formula & case & theory & remark & ⁶⁷Zn C_Q [MHz] \\
\hline
amorphous InGaZnO4 (cooled at 270 K/ps) & Zn atom (bonded to 5 O; to 4 O without the defect; 2.45 Å from the defect) at interstitial H (charge -1; as a hydroxyl; nearest metals Zn at 2.4 Å, Zn at 2.4 Å, In at 2.5 Å, Ga at 2.6 Å and In at 2.6 Å) & LAK on r²SCAN geometries & such values missed their lab check; a learned potential made the glass; metals trap two of the electrons, and in HSE06 such forms are almost never as stable as charge +1 & -17.4 \\